Simulation summary

Crystal  System  Theory  Remark  Combined formation (lowest) and long-range migration energy, E_f + E_b, in the +1 charge state [eV]
H at an interstitial site in amorphous In-Si oxide (In:Si = 14:1 at. ratio)  152-atom cell, configuration 5, Fermi energy at the conduction band edge, ½H2 reference  HISS  a learned potential made the glass; the activation energy is too high, to judge by measurements on In-Ga-Zn oxides  0.02
interstitial hydrogen in amorphous indium tin zinc oxide (In:Sn:Zn = 4:1:1)  150-atom cell, configuration 6, Fermi energy at the conduction band edge, ½H2 reference  DD-PBE0  a learned potential made the glass; the activation energy is too high, to judge by measurements on In-Ga-Zn oxides  0.26
interstitial H in non-crystalline SnO2  156-atom cell, configuration 3, Fermi energy at the conduction band edge, ½H2 reference  r²SCAN  a learned potential made the glass; the activation energy is too high, to judge by measurements on In-Ga-Zn oxides  -0.70